When PbHg4Se2Te3 (R3m) is calculated with DFT (LDA), the mean atomic volume is 33.2 Å³/atom.
We ran r2SCAN+D3(BJ) on BaSeSO6 (R3, No. 146) (+0.8% (0001) biaxial strain) and found that its mean atomic volume is 22.7 Å³/atom.
We ran DFT-PBEsol on WAl (Fd-3m) and found that its mean atomic volume is 14.9 Å³/atom.
We ran vdW-DF3-opt2 on ordered Sc0.5In0.5WN3 (Pm, No. 6) (-2% (100) biaxial strain) and found that its mean atomic volume is 13.9 Å³/atom.